First-principles data

Sc$_2$Mo$_3$Ge$_4$ (Pnma)
functional: r2SCAN
formation energy: -0.57 eV/atom

CdZn$_2$O$_3$ (Cmc2$_1$)
functional: r2SCAN
density-of-states mass of the electrons: 0.14 mₑ
density-of-states mass of the holes: 2.58 mₑ
electrons' least distance to the next band, among the states near their edge: 4.28 eV
electron mass in the lightest direction: 0.15 mₑ
electron mass in the heaviest direction: 0.16 mₑ
distance from the electrons' edge to the other spin's: 0.00 eV

Ca$_2$HfO$_4$ (Pbam)
functional: HSE06
formation energy: -3.33 eV/atom

beta-ZrSi (Cmcm), interstitial B
functional: r2SCAN
binding energy of one added B atom: -1.69 eV
volume that one added B atom takes up: 8.0 Å³
change of the cell's net moment with one B atom added: 0.00 μB

Cd$_4$Te$_2$SeS (I$\bar{4}$)
functional: r2SCAN+rVV10
binding energy of a hydrogen-like donor: 13.8 meV
orbital radius of a hydrogen-like donor: 50.7 Å
static permittivity that screens a point charge: 10.2

MgCd3Te4 (P-43m)
functional: r2SCAN
volume: 34.9 Å³/atom

Zn2SiS4 (I-42m), (100) surface
functional: r2SCAN
surface energy: 0.45 J/m2

Sr$_3$CaO$_4$ (Pm$\bar{3}$m), interstitial selenium ($\mathrm{Se_{i}}$)
functional: r2SCAN, against HSE06's band edges
defect's donor level, below the conduction-band bottom: 3.37 eV
defect's acceptor level, above the valence-band top: 3.05 eV
defect's deepest level, from the nearer band edge: 1.82 eV